First-principles data

DFT (r2SCAN) gives a neutral missing sulfur atom (v_S) (site 1 of 8) in a sheet of HfZr₂TiS₈ (36 atoms/cell) a work function of 5.19 eV.
DFT (PBEsol) gives the (101̄0) face of YNi₂In (space group P6₃/mmc) (7.5 Å thick) a work function of 3.64 eV.
DFT (PBEsol) predicts that the (110) surface of MgHf4Zn5 (space group P4/mmm) (4.6 Å film) has a work function of 4.04 eV.
DFT (LDA) predicts that the (010) face of TiMn₂Pt₃ (space group Cmmm) (11.8 Å thick) (remark: not the ground state) has a work function of 4.51 eV.
v2-sregTM gives the (110) face of MgTiIrAl (space group F4̄3m) (17.5 Å thick) a work function of 4.15 eV.
r2SCAN+rVV10 predicts that the (110) face of WAs (space group I4₁md) (5.9 Å thick) has a work function of 4.54 eV.
DFT (r2SCAN) gives the (001) face of RhBi₂ (space group P2₁/c) (9.3 Å thick) a work function of 4.38 eV.
hybrid DFT (HSE06) predicts that the (112̄0) face of Sc₂SbTe (space group P6₃/mmc) (8.2 Å thick) has a work function of 3.86 eV.